Simulation summary

crystal  system  functional  remark  spin-up minus spin-down s-electron count in the atomic PAW sphere [electrons]  spin-up minus spin-down p occupancy of the atom's PAW sphere [electrons]  d-projected spin population within the atomic PAW sphere [electrons]
low-density amorphous structure of InGaZnO4 at 5.24 grams per cubic centimetre  In atom (neighbours O at 2.06, 2.16, 2.18, 2.19, 2.24 and 2.28 Å; nearest metal Zn at 3.01 Å; 4.04 Å from the defect) at an O vacancy (charge +1; the missing O was bonded to 1 Ga and 2 Zn; nearest metals Ga at 1.5 Å, Zn at 1.8 Å, Zn at 2.1 Å, Zn at 3.4 Å and Ga at 3.6 Å)  HSE06 on r2SCAN geometries  a learned potential made the glass; this form is never the stable one in HSE06  0.003  0.003  0.001